Calculations on a surface Ga atom (bonded to 3 O, and to C of the adsorbate; 1.5 Å below the adsorbate-free surface's top heavy atom) beside reacted GaMe3 (split into C2H6Ga (on O) and CH3 (on Ga)) on clean amorphous InGaZnO4 surface (at a coverage of 0.86/nm²) with PBEsol ΔSCF on r2SCAN+rVV10 geometries (remark: its lab check passed, but had no case like this; one small patch, and a learned potential made the glass; its calibration, in a metal, may not carry over; other products may be lower) yield a Ga 2p3/2 core-level binding energy (CLBE, from the surface's pre-adsorption vacuum level, aligned to one measured peak) of 1122.17 eV.